DFT results

monoclinic Fe₂OBr₃ (space group #12) by r²SCAN+U+rVV10 => minimum Fe–O interatomic distance 2.02 Å, minimum Fe–Br interatomic distance 2.56 Å
monoclinic TcBa₂K₃O₆ (space group #12) by DFT-r2SCAN => minimum Tc–O interatomic distance 1.99 Å, minimum Ba–O interatomic distance 2.60 Å, minimum K–O interatomic distance 2.61 Å
monoclinic AlZnNi₄ (space group #12) by DFT-r2SCAN => minimum Ni–Al interatomic distance 2.47 Å, minimum Ni–Zn interatomic distance 2.49 Å
tetragonal Sn₃Au₄PdBa₂ (space group #115) by DFT-r2SCAN => minimum Au–Sn interatomic distance 2.73 Å, minimum Pd–Au interatomic distance 2.77 Å, minimum Ba–Pd interatomic distance 3.59 Å